First-principles data

HISS+SOC predicts that a BaInAlTe4(101) slab [P4/nbm] (8.1 Å film) has an electron affinity of 3.68 eV.

PBEsol predicts that a Tl2ReCl6(111) slab [Fm-3m] (22.5 Å film) (remark: not the ground state) has an electron affinity of 4.93 eV.

HSE06 predicts that the (010) surface of HgZn4S3Te2 [Cm] (8.1 Å film) has an electron affinity of 3.52 eV.

TASK gives an ordered AgCl0.5Br0.5(110) slab [I-42d] (10.6 Å film) an electron affinity of 3.81 eV.

LDA predicts that the (010) surface of Mg2ZnTe3 [Cc] (20.1 Å film) has an electron affinity of 3.96 eV.

r2SCAN+rVV10 predicts that an ordered Rb0.5Li0.5Cl(100) slab [P4/nmm] (11.8 Å film) has an electron affinity of 1.03 eV.

r2SCAN gives the (001) surface of KLiCu2Cl4 [I222] (4.0 Å film) an electron affinity of 2.24 eV.

PBEsol gives the (100) surface of CaAl2Se4 [I422] (3.7 Å film) an electron affinity of 3.11 eV.

revTPSS predicts that a RbMgBi(100) slab [P4/nmm] (7.4 Å film) has an electron affinity of 2.87 eV.

HISS+SOC predicts that an ordered Mg0.5Hg0.5Te(100) slab [Pmn21] (6.9 Å film) has an electron affinity of 3.46 eV.

r2SCAN+SOC gives an YInGaN3(100) slab [P21] (10.6 Å film) an electron affinity of 4.23 eV.

WC predicts that a CdAs2(001) slab [P41212] (15.4 Å film) has an electron affinity of 3.45 eV.

optB88-vdW predicts that an InAl3As2Sb2(11-20) slab [P3m1] (10.6 Å film) has an electron affinity of 4.04 eV.

LDA gives a Sr2Cu2ZnO2S2(100) slab [I4/mmm] (4.0 Å film) an electron affinity of 2.40 eV.

HSE06 gives the (11-20) surface of YAgS2 [P3m1] (8.0 Å film) an electron affinity of 2.46 eV.

HSEsol predicts that a (110) slab of ZrPtZnIn (about 9 Å thick, with Al for the outermost In) has an electron affinity of 4.40 eV.

vdW-DF-C09 predicts that the (110) surface of BaMgGe [P213] (15.3 Å film) has an electron affinity of 1.61 eV.

HSE06 gives an α-cristobalite GeO2(001) slab (7.2 Å film) an electron affinity of 5.19 eV.

PBEsol+D3(BJ) predicts that a (100) slab of Ba2MgAsSb (about 10 Å thick (on the ordered crystal's own axes), with Sr for the outermost Ba) has an electron affinity of 2.41 eV.

PBEsol gives a (110) slab of ScCuSe2 (about 11 Å thick (on the ordered crystal's own axes), with S for the outermost Se) an electron affinity of 4.18 eV.

HISS gives an Ag2SiSe3(100) slab [Cmc21] (6.0 Å film) an electron affinity of 3.43 eV.

HSE06 gives the (11-20) surface of InGaAlAs3 [P3m1] (6.2 Å film) an electron affinity of 4.54 eV.

r2SCAN predicts that a BeCd4SSe4(11-20) slab [R3m] (6.2 Å film) has an electron affinity of 3.89 eV.

HSE12 predicts that an AgPb2ClBr4(100) slab [C2/m] (17.8 Å film) has an electron affinity of 3.96 eV.